DFT results

r²SCAN on HSE06 geometries predicts that interstitial Au in α-quartz silicon dioxide (charge +2, spin 1/2, about C2 symmetry, nucleus: O with 2 Si at 1.57 to 1.64 Å, 4.17 Å from the atom with the most spin, mean of 2 alike) (remark: in a test radical the isotropic part was over 25% off the all-electron value) has an isotropic ¹⁷O hyperfine coupling a of -1.15 MHz and an axial ¹⁷O hyperfine coupling b (A∥ = a + 2b) of -1.75 MHz.

HSE06 gives a complex of a Zn-on-Ga antisite defect and Sn incorporated on the In sublattice in InGaZnO₄ (IGZO) [No. 10] (Ga and Zn ordered in rows, charge +1, spin 1/2, on the In site with 6 O at a mean 2.19 Å, about Cs symmetry, nucleus: O with 1 Zn at 2.00 Å and 3 In at 2.16 to 2.17 Å, 2.89 Å from the atom with the most spin, mean of 2 alike) an isotropic ¹⁷O hyperfine coupling a of -2.99 MHz, an axial ¹⁷O hyperfine coupling b (A∥ = a + 2b) of -4.97 MHz, a net spin on the atom (in its Voronoi cell) of 0.026 electrons, a net s spin on the atom (in its PAW sphere) of 0.001 electrons and a net p spin on the atom (in its PAW sphere) of 0.025 electrons.